First-principles data

Ag2HgO4 (space group I41/a) / r2SCAN meta-GGA / volume per atom: 13 Å^3/atom
cesium manganese telluride (CsMnTe₂) (space group P1̄), V_Te× (8-fold site), periodic cell with 32 atoms / N12 (remark: doubtful: the moment doesn't fit the electron count, so bands are partly filled on this k-mesh) / total magnetization of the cell: 1.675 μB / largest on-site spin moment: 3.871 μB
V8Ru (space group I4/mmm), Cr substituting for V (next to 2 Ru and 6 V), 1 in 24 / HSE12s (remark: doubtful: the cells may differ in a second way, such as a distortion that only some of them made, so their differences needn't come from the stated change) / density of states N(E) averaged over approximately EF ± 0.4 eV: 0.862 states/eV per atom
intermetallic RuRh₃ (space group I4/mmm), Rh_Ru×, 32-atom supercell, Rh-rich conditions / r2SCAN meta-GGA / E_f: -0.1 eV
Mg₂Zn₄Se₅Te (space group Cm) / MACE-MPA-0 (machine-learned potential) / volume per atom: 26 Å^3/atom
zirconium palladium hydride (Zr₂PdH₂), (100) surface slab, roughly 8 angstroms thick / HSE06 hybrid DFT / density of states N(E) averaged over approximately EF ± 0.2 eV: 0.599 states/eV per atom
TiV4Pt5 (space group P4/mmm) / MACE-MPA-0 (machine-learned potential) / G_Hill: 115.5 GPa / polycrystalline Young's modulus (Hill): 297.6 GPa / elastic tensor component C11: 429.3 GPa / elastic tensor component C12: 124.3 GPa / elastic tensor component C13: 150.1 GPa / elastic tensor component C33: 401.9 GPa
Ti₂Ni₂GeSi (space group Pmc2₁) / r2SCAN meta-GGA / ΔEf: -0.8 eV/atom